First-principles data

DFT (LDA) run on PbCdSn₂Se₄ in C2/m finished: formation energy per atom = -0.4 eV atom⁻¹
optB88-vdW run on Sc₆Ir₃Ni₂Pd in Cmmm (remark: doubtful: it includes the strain energy of another functional's geometry) finished: formation energy per atom = -0.9 eV atom⁻¹
DFT (LDA) run on NaRbK₂OI₂ in I4mm (remark: doubtful: it includes the strain energy of another functional's geometry) finished: formation energy per atom = -1.5 eV atom⁻¹
DFT-HSE06 run on SrCu4As2 in R-3m finished: formation energy per atom = -0.5 eV atom⁻¹
vdW-DF2 run on Ba₂SiGeO₆ in P2₁ finished: formation energy per atom = -2.9 eV atom⁻¹
DFT-r2SCAN run on AgSeO₃ in P2₁/m finished: formation energy per atom = -0.4 eV atom⁻¹
PET-OMat-S (machine-learned potential) run on CaCd₂Zn₂Te₅ in R3m finished: formation energy per atom = -0.6 eV atom⁻¹
DFT-r2SCAN run on SnPbHf₂O₆ in R3m finished: formation energy per atom = -2.7 eV atom⁻¹
DFT (LDA) run on MgLa₂Hg₃ in P4/mmm finished: formation energy per atom = -0.5 eV atom⁻¹
DFT-PBEsol run on Pb₂Cd₂Se₃Te in Pm finished: formation energy per atom = -0.4 eV atom⁻¹
N12 run on Rh₂PtAl in P4/mmm finished: formation energy per atom = -0.5 eV atom⁻¹
DFT-PBEsol run on MgHg₂Zn₃Se₆ in P3m1 finished: formation energy per atom = -0.6 eV atom⁻¹
DFT-HSE06 run on Zr3Au2Cd in P4/mmm finished: formation energy per atom = -0.3 eV atom⁻¹
DFT-HSE06 run on BaIn2Se4 in I422 finished: formation energy per atom = -1.2 eV atom⁻¹
r2SCAN-L run on AlCo₂Ni in P4/mmm finished: formation energy per atom = -0.3 eV atom⁻¹
DFT-HSE06 run on GaAl₂N₂Sb in I4̄m2 (remark: doubtful: it includes the strain energy of another functional's geometry) finished: formation energy per atom = -0.3 eV atom⁻¹
DFT-HSE06 run on cuprous aluminum tetrachloride (CuAlCl₄) in I4̄ finished: formation energy per atom = -1.4 eV atom⁻¹
DFT-HSE06 run on Ga₄AlN₄As in Imm2 (remark: doubtful: it includes the strain energy of another functional's geometry) finished: formation energy per atom = -0.5 eV atom⁻¹
DFT-HSE06 run on Ba₂LuPdO₆ in Fm3̄m (remark: doubtful: it includes the strain energy of another functional's geometry) finished: formation energy per atom = -2.1 eV atom⁻¹
r2SCAN+D3(BJ)-ATM+SOC run on CsKSe₆At₂ in R3 (remark: doubtful: it includes the strain energy of another functional's geometry) finished: formation energy per atom = -0.3 eV atom⁻¹
PET-OMAD-S (machine-learned potential) run on L21 TiPd₂In finished: formation energy per atom = -0.6 eV atom⁻¹
PET-OMAD-S (machine-learned potential) run on In3Ga2Sb5 in R3m finished: formation energy per atom = -0.1 eV atom⁻¹
DFT-PBEsol run on CsKZrF6 in P312 finished: formation energy per atom = -3.4 eV atom⁻¹
TM run on RbLiMgSe2 in I-4m2 finished: formation energy per atom = -1.3 eV atom⁻¹
rSCAN run on Ag₂Au in I4/mmm (remark: doubtful: it includes the strain energy of another functional's geometry) finished: formation energy per atom = -0.1 eV atom⁻¹
DFT-HSE06 run on BaPbTi₂O₆ in Pmm2 finished: formation energy per atom = -2.8 eV atom⁻¹
MACE-MPA-0 (machine-learned potential) run on Ag₂HgSnS₄ in I4̄2m finished: formation energy per atom = -0.2 eV atom⁻¹
DFT-PBEsol run on Cu₂CdSnTe₃S in Cm finished: formation energy per atom = -0.2 eV atom⁻¹
TM run on K2PtTe2 in Cmc21 (remark: doubtful: it includes the strain energy of another functional's geometry) finished: formation energy per atom = -0.8 eV atom⁻¹
DFT-r2SCAN run on Lu₅ScTaO₁₂ in P1 finished: formation energy per atom = -3.6 eV atom⁻¹
rev-vdW-DF2 run on LaYTe₂F₂ in P2/m (remark: doubtful: it includes the strain energy of another functional's geometry) finished: formation energy per atom = -2.6 eV atom⁻¹
DFT (LDA) run on In4P2AsSb in I-4 finished: formation energy per atom = -0.2 eV atom⁻¹